Formula & Symmetry & Case & Functional & Result \\
\hline
hexagonal IrCu$_{72}$Si$_{23}$ & P-6m2 & - & r2SCAN & heat of formation 0.0 eV atom⁻¹ \\
tetragonal CoBe$_3$ & I4/mmm & - & r2SCAN & net magnetic moment μ 0.2 μ_B/atom \\
(331) L21 Ni$_2$TaGa surface & - & spin-paired calculation & r2SCAN+rVV10 & surface energy 2.5 J/m^2 \\
(0001) rhombohedral Ca$_2$Pd$_3$Au surface & R-3m & slab: large & RPBE & ΔE_CO* (RPBE) -1.62 eV \\